Computed values

tetragonal Ca2PtNiGe2 in No. 115; DFT-PBEsol; in-plane ρ0 × λ (⊥ c) 10.26 10⁻¹⁶ Ω m²; ρλ along the c-axis 30.72 10⁻¹⁶ Ω m²; Poisson's ratio (Hill) 0.307; longitudinal acoustic velocity (polycrystalline average) 3.973 km/s; vt (polycrystal) 2.096 km/s; Debye temperature from elastic constants 258.5 K
rhombohedral GaSbAs2 in No. 166; SOGGA; in-plane ρ0 × λ (⊥ c) 10.01 10⁻¹⁶ Ω m²; ρλ along the c-axis 9.035 10⁻¹⁶ Ω m²
hexagonal TaInS2 in No. 187, +2.4% strain along [0001], no Poisson relaxation; DFT-r2SCAN; in-plane ρ0 × λ (⊥ c) 17.07 10⁻¹⁶ Ω m²; ρλ along the c-axis 34.06 10⁻¹⁶ Ω m²; uniaxial stress σ (positive in tension) 2.664 GPa
tetragonal NbVW in No. 129; DFT-PBEsol; in-plane ρ0 × λ (⊥ c) 4.986 10⁻¹⁶ Ω m²; ρλ along the c-axis 9.924 10⁻¹⁶ Ω m²; Poisson's ratio (Hill) 0.394; longitudinal acoustic velocity (polycrystalline average) 4.975 km/s; vt (polycrystal) 2.084 km/s; Debye temperature from elastic constants 282.4 K
RuPt2 in I4/mmm; DFT-r2SCAN; in-plane ρ0 × λ (⊥ c) 4.179 10⁻¹⁶ Ω m²; ρλ along the c-axis 6.411 10⁻¹⁶ Ω m²
tetragonal VAu in No. 123; optB86b-vdW; in-plane ρ0 × λ (⊥ c) 5.145 10⁻¹⁶ Ω m²; ρλ along the c-axis 10.24 10⁻¹⁶ Ω m²
CuZr2N in R-3m; DFT-r2SCAN; in-plane ρ0 × λ (⊥ c) 16.99 10⁻¹⁶ Ω m²; ρλ along the c-axis 19.91 10⁻¹⁶ Ω m²
hexagonal LaScZn4 in No. 191; DFT-PBEsol; in-plane ρ0 × λ (⊥ c) 13.98 10⁻¹⁶ Ω m²; ρλ along the c-axis 15.71 10⁻¹⁶ Ω m²; Poisson's ratio (Hill) 0.283; longitudinal acoustic velocity (polycrystalline average) 4.470 km/s; vt (polycrystal) 2.457 km/s; Debye temperature from elastic constants 302.8 K
PtSiP2 in P-4m2; DFT-r2SCAN; in-plane ρ0 × λ (⊥ c) 17.52 10⁻¹⁶ Ω m²; ρλ along the c-axis 28.69 10⁻¹⁶ Ω m²
tetragonal Mg2AuCu in No. 123, cell parameters taken from Mg2AuAg; DFT-PBEsol; in-plane ρ0 × λ (⊥ c) 9.339 10⁻¹⁶ Ω m²; ρλ along the c-axis 9.351 10⁻¹⁶ Ω m²
tetragonal HfPt2Ni in No. 139; DFT-r2SCAN; in-plane ρ0 × λ (⊥ c) 15.85 10⁻¹⁶ Ω m²; ρλ along the c-axis 13.77 10⁻¹⁶ Ω m²
hexagonal LuPtP in No. 187; DFT-r2SCAN; in-plane ρ0 × λ (⊥ c) 17.70 10⁻¹⁶ Ω m²; ρλ along the c-axis 14.21 10⁻¹⁶ Ω m²